When TaNbAs$_{2}$O$_{10}$ (P4mm) is calculated with SevenNet-0 (machine-learned potential) (remark: doubtful: the cell and its end members may not have kept one structure), the energy relative to the composition-weighted average of NbAsO$_{5}$ and TaAsO$_{5}$ in their P4/nmm forms is 1.934 meV/atom.